Simulation summary

Formula  Symmetry  Method  Result
B2La3N3Ni2  #139  r²SCAN  reflectance (450 nm) 35 %; reflectance (550 nm) 34 %; reflectance (633 nm) 29 %; reflectance (650 nm) 28 %
BiCs2Rb  #194  r2SCAN+rVV10  mean electron effective mass 0.17 m_e
CaLa2Si4Zn4  #71  r²SCAN  elastic constant (C44) 61.3 GPa; elastic constant (C55) 68.2 GPa; elastic constant (C66) 51.5 GPa
F2SSn2  #12  r2SCAN+rVV10  formation energy -1.6 eV/atom